Calculated properties

cubic Mn (Fm-3m)
functional: PBEsol
DOS near E_F (about ±0.2 eV): 1.442 states/eV per atom
mean Fermi velocity ⟨v_F⟩: 4.149 10⁵ m/s
Voigt–Reuss–Hill shear modulus: 138.1 GPa
modulus of elasticity (Hill average): 360.7 GPa
elastic constant C11: 424.9 GPa
elastic constant C12: 253.4 GPa
experimental value: Mn (I-43m): shear modulus = 76.49 GPa, Young's modulus = 197.7 GPa (polycrystal, 298 K)

Fe2SbPSe6, sheet
functional: LDA
DOS near E_F (about ±0.2 eV): 0.906 states/eV per atom
spin polarisation in the vicinity of the Fermi level: -63.69 %
maximum atom-resolved spin moment: 0.688 μ_B

Pb2NCl (R-3m)
functional: r2SCAN
DOS near E_F (about ±0.2 eV): 0.089 states/eV per atom

CoPd3Ni2 (Amm2), +3% biaxial strain in the (001) plane
functional: TPSS
DOS near E_F (about ±0.2 eV): 1.350 states/eV per atom
spin polarisation in the vicinity of the Fermi level: -77.19 %
maximum atom-resolved spin moment: 2.048 μ_B